Formula & Space group & System & Functional & Remark & Result & expt. \\
\hline
tetragonal AlTaO$_4$ & I4$_1$/a & at 300 K & r2SCAN & - & cubic anharmonic force as a percentage of the harmonic force at classical thermal displacements 11; percent 4-phonon contribution to τ⁻¹ of heat-carrying phonons 3; coherences' conductivity κ$_C$ as a percentage of total lattice thermal conductivity 6 & - \\
monoclinic NaZn(SO$_4$)F & C2/c & conduction electrons & r2SCAN + spin-orbit coupling & - & highest power factor normalised by the relaxation time at 300 K 3.0 ×10¹⁰ W/(m K² s); highest power factor normalised by the relaxation time at 600 K 8.3 ×10¹⁰ W/(m K² s); highest power factor normalised by the relaxation time at 900 K 15 ×10¹⁰ W/(m K² s) & - \\
half-Heusler TiPdSn & F-43m & holes & HSE06 + spin-orbit coupling & - & S (900 K, doping 1e+18 cm⁻³) -29 μV K⁻¹; S (900 K, doping 1e+19 cm⁻³) 323 μV K⁻¹; S (900 K, doping 1e+20 cm⁻³) 382 μV K⁻¹; S (900 K, doping 1e+21 cm⁻³) 197 μV K⁻¹ & - \\
rhombohedral LaMg$_3$Sb$_3$ & R$\bar{3}$ & conduction electrons & r2SCAN + spin-orbit coupling & The undoped crystal's own electrons and holes change the coefficient by 10 μV/K or more up to 10¹⁸ per cm³ at 900 K, and the second set's often at heavier doping and lower temperature too. Those values hang on the gap, and on giving electrons and holes the same relaxation time. r2SCAN usually makes a gap too narrow. HSE06 gives these bands a gap of 0.97 eV & highest power factor normalised by the relaxation time at 300 K 27 ×10¹⁰ W/(m K² s); highest power factor normalised by the relaxation time at 600 K 43 ×10¹⁰ W/(m K² s); highest power factor normalised by the relaxation time at 900 K 56 ×10¹⁰ W/(m K² s) & - \\
SrNbAsO6 & P312 & - & r2SCAN & - & ω$_{LO}$,max 732 cm-1 & - \\
triclinic Ca$_2$N$_2$Se & P$\bar{1}$ & - & r2SCAN and HSE06 & - & optical dielectric constant 5.47; ionic dielectric constant 6.96; index of refraction (n) 2.34; birefringence Δn 0.387; normal-incidence reflectivity from ε$_∞$ 0.161; clamped-ion polarisability 13.2 Å³ per formula unit & - \\
orthorhombic MgPdPt$_2$O$_6$ & Cmmm & conduction electrons & r2SCAN + spin-orbit coupling & The undoped crystal's own electrons and holes change the coefficient by 10 μV/K or more up to 10¹⁹ per cm³ at 900 K, and the second set's often at heavier doping and lower temperature too. Those values, of which some even have their sign reversed, hang on the gap, and on giving electrons and holes the same relaxation time. r2SCAN usually makes a gap too narrow. HSE06 gives these bands a gap of 2.18 eV & S (600 K, doping 1e+18 cm⁻³) -752 μV K⁻¹; S (600 K, doping 1e+19 cm⁻³) -560 μV K⁻¹; S (600 K, doping 1e+20 cm⁻³) -363 μV K⁻¹; S (600 K, doping 1e+21 cm⁻³) -180 μV K⁻¹ & - \\
15R-ZnS & - & - & r2SCAN & - & directionally averaged high-frequency permittivity 5.40 & ZnS (phase not stated): electronic permittivity 5.2 (optical dielectric constant) \\
hexagonal Y$_3$PdAl$_3$Si$_2$ & P$\bar{6}$2m & - & r2SCAN & - & critical temperature T$_c$ (Coulomb pseudopotential μ* = 0.10) 1.8 K; critical temperature T$_c$ (Coulomb pseudopotential μ* = 0.16) 0.41 K & - \\
rock-salt ScN & Fm$\bar{3}$m & - & HSE06 + spin-orbit coupling & - & ratio of electrical conductivity to relaxation time at 600 K without doping 0.0013 ×10¹⁸ per Ω m s; ratio of electrical conductivity to relaxation time at 900 K without doping 0.047 ×10¹⁸ per Ω m s & - \\
CrB-type VB & - & conduction electrons & r2SCAN + spin-orbit coupling & The undoped crystal's own electrons and holes change the coefficient by 10 μV/K or more up to 10²¹ per cm³ at 300 K, up to 10²¹ at 600 K and up to 10²¹ at 900 K, and the second set's often at heavier doping and lower temperature too. Those values hang on the overlap, and on giving electrons and holes the same relaxation time. r2SCAN can close a real gap. HSE06 gives these bands no gap & S (300 K, doping 1e+18 cm⁻³) -19 μV K⁻¹; S (300 K, doping 1e+19 cm⁻³) -19 μV K⁻¹; S (300 K, doping 1e+20 cm⁻³) -18 μV K⁻¹; S (300 K, doping 1e+21 cm⁻³) -16 μV K⁻¹ & - \\
monoclinic BaIn$_2$F$_8$ & C2/m & - & r2SCAN & - & specific heat capacity at constant volume c$_V$ (T = 298 K) 0.458 J/g·K & - \\